Simulation summary

## GaInNAs in P3m1, #156
LDA results
C$_{33}$: 190.8 GPa
C$_{44}$: 30.54 GPa
VRH Poisson's ratio: 0.315
hardness (Vickers, empirical estimate): 6.109 GPa
aggregate compressional wave velocity V$_P$: 4.949 km s⁻¹
polycrystalline transverse sound velocity: 2.572 km s⁻¹

## AlAs in P63/mmc, at 2 GPa
PBE results
electronic DOS in a window of about ±0.2 eV centered on the Fermi energy: 0.220 states/eV per atom
mean magnitude of the group velocity on the Fermi surface: 5.959 10⁵ m/s

## ordered AlP$_{0.5}$As$_{0.5}$ in R3m, #160, -0.5% biaxial strain in the (0001) plane
PBEsol results
mean atomic volume: 21.5 Å³/atom

## Al$_2$BiLaO$_6$ in P4$_2$/mcm, #132, -3% biaxial strain in the (001) plane
r²SCAN results
calculated energy gap: 3.19 eV

## In$_2$ZnS$_4$ in I$\bar{4}$, #82
PBEsol+D3(BJ)+SOC results
electron band mass: 0.18 m₀

## AlGa3P4 in P-43m, -1.2% biaxial strain in the (001) plane
PBE results
mean atomic volume: 20.9 Å³/atom

## GaInAsBi in R3m, #160, on the lattice of GaInAsSb
PBE results
remark: without LO-TO splitting
highest phonon wavenumber at q = 0 (without LO–TO splitting): 236 cm⁻¹

## CdI2-type ZrSe$_2$
rVV10 results
formation energy per atom: -1.32 eV per atom

## FePt in R$\bar{3}$m, #166, -3% biaxial strain in the (0001) plane, other dimensions held
PBEsol results
remark: not the ground state
electronic DOS in a window of about ±0.4 eV centered on the Fermi energy: 1.208 states/eV per atom
highest spin magnetic moment among all atomic sites: 2.140 μB
mean in-plane stress σ$_∥$ (positive = tensile): -19.57 GPa
expt.: unstrained FePt (chemically ordered): ordered moment 2.8 μB (for Fe, neutron diffraction)

## NiSeO$_3$F in P2$_1$/c, #14
PBE+U results
mean atomic volume: 12.9 Å³/atom

## ordered Sn$_{1.5}$Ge$_{1.5}$As$_4$ in R$\bar{3}$m, #166
PBE results
formation energy per atom: 0.19 eV per atom

## B1 SrTe
r²SCAN+D3(BJ) results
VRH shear modulus G: 23.35 GPa
aggregate Young's modulus Y (VRH): 57.82 GPa
C$_{11}$: 89.10 GPa
C$_{12}$: 10.64 GPa
C$_{44}$: 16.27 GPa

## AlB2-type YB$_2$, +2.4% biaxial strain in the (0001) plane
WC results
electronic DOS in a window of about ±0.2 eV centered on the Fermi energy: 0.316 states/eV per atom
mean magnitude of the group velocity on the Fermi surface: 6.021 10⁵ m/s

## Cr$_8$HfB$_{12}$ in Immm, #71
PBE results
unit cell dimension a: 2.974 Å
lattice parameter b: 3.000 Å
unit-cell edge length c: 39.44 Å

## ferroelectric TaLiO$_3$ in R3c, #161, +2.4% biaxial strain in the (11-20) plane, other dimensions held
PBEsol results
calculated lowest direct bandgap: 3.516 eV
expt.: unstrained TaLiO3 (R3c): smallest direct gap 4.9 eV (298 K)

## NbWS$_2$Se$_2$, 2D sheet
PET-MAD-S 1.6 (machine-learned potential) results
formation energy per atom: -0.93 eV per atom